Q: What does r2SCAN molecular dynamics give for the recoil ejection of HfF3 from the surface of reconstructed m-HfO2(001) (initially bare) with 2.8 per nm² of O→2 F substitutions (single trajectory, E_recoil = 30.52 eV, HfF3 with its bridging ligands kicked collectively along the outward normal, 4 Hf–O + 3 F–Hf bonds to the surface, Hf depth 1.60 Å below the top atom, cell area 1.06 nm², 0 K)?
A: The HfF3 kinetic energy perpendicular to the surface at 10.26 fs is 27.89 eV, the HfF3 kinetic energy perpendicular to the surface at 21.46 fs is 23.43 eV, the HfF3 kinetic energy perpendicular to the surface at 33.05 fs is 20.02 eV, the HfF3 kinetic energy perpendicular to the surface at 47.65 fs is 17.07 eV, the HfF3 kinetic energy perpendicular to the surface at 61.62 fs is 14.53 eV and the HfF3 kinetic energy perpendicular to the surface at 76.5 fs is 12.10 eV.